Simulation summary

SevenNet-0+D3(BJ) (machine-learned potential) predicts that CsCdCO3F in P-6m2 has an elastic constant C44 of 13.50 GPa, a Poisson's ratio (Hill average) of 0.371, a longitudinal speed of sound in a polycrystal of 4.059 km/s, a transverse speed of sound in a polycrystal of 1.840 km/s and an elastic Debye temperature of 245.5 K. rigid-ion Morse (force field) predicts that monoclinic Sr2CaSn3O9 in Pm has a bulk modulus of 153 GPa. r2SCAN gives rhombohedral Ca2BiI in R-3m a mean electron effective mass of 0.41 m_e. HSE06 gives rhombohedral Pb4MgSe3Te2 in R-3m a volume of 29.5 Å³/atom. PBEsol gives trigonal Sr3ZnTaNbO9 in P3m1 a volume of 12.9 Å³/atom. Stillinger-Weber (force field) gives monoclinic Cd8SeS3Te4 in C2 (remark: without LO-TO splitting) a highest zone-center phonon frequency of 352 cm-1. HSE06 predicts that Sr2RuAlO6 in Fm-3m (-1% biaxial strain in the (001) plane) (remark: not the ground state) has a volume of 11.2 Å³/atom. r2SCAN predicts that MgCr3VTe8 in R3m has a density of states within about 0.4 eV of the Fermi level of 0.353 states/eV per atom, a spin polarisation near the Fermi level of 49.65 % and a largest spin moment on one atom of 3.250 μB. PET-OMat-S (machine-learned potential) predicts that rhombohedral YNiAl4Ga2 in R-3m has a shear modulus (Hill average) of 31.13 GPa, a Young's modulus (Hill average) of 82.08 GPa, an elastic constant C11 of 122.8 GPa, an elastic constant C12 of 56.58 GPa, an elastic constant C13 of 53.56 GPa and an elastic constant C33 of 106.2 GPa. r²SCAN+D3(BJ)-ATM+SOC predicts that hexagonal Y2HfCu6 in P6/mmm has a formation energy of -0.15 eV/atom. PBEsol+DMFT predicts that cubic MgCoIrSn in F-43m (-1.5% biaxial strain parallel to (110)) has a largest lasting moment of a d shell in the paramagnet of 0.416 μB, a largest instantaneous moment of a d shell of 1.390 μB and a mass enhancement of the quasiparticles of 1.735. r2SCAN predicts that monoclinic PbHgSn2SeS3 in Cm has a calculated band gap of 0.00 eV. HSE06 gives monoclinic Bi2Te3O10 in C2/c (remark: doubtful: it includes the strain energy of another functional's geometry) a formation energy of -1.04 eV/atom. LDA gives TiMoS2Se2 in P3m1 (+3% uniaxial strain along [11-20], other dimensions held) a calculated band gap of 0.00 eV. r2SCAN gives orthorhombic Ti4Mn3Ru in Pmmm (remark: doubtful) a density of states within about 0.2 eV of the Fermi level of 0.720 states/eV per atom, a spin polarisation near the Fermi level of -65.03 % and a largest spin moment on one atom of 2.479 μB. LAK gives trigonal Ga2B2N3As in P3m1 a density of states within about 0.2 eV of the Fermi level of 0.219 states/eV per atom.